Calculated properties

- EtSH adsorbed on bare rutile TiO2(110), intact molecule, surface coverage 0.87 nm^-2: r2SCAN+rVV10 shortest S(adsorbate)-Ti(surface) bond length 2.65 Å, smallest H-acceptor separation among adsorbate-donated S-H···O hydrogen bonds 2.23 Å
- one In atom on a substrate-free 1H-MoSe2 single layer with an isolated Se vacancy in the upper atomic plane of Se: HSE06+rVV10 on r2SCAN+rVV10 geometries (remark: not checked against measurements) top-to-bottom penetration barrier (Eb) from the as-landed adsorbed state 5.08 eV, permeation barrier through the sheet from the lower side, relative to the adsorption site where the atom lands 4.38 eV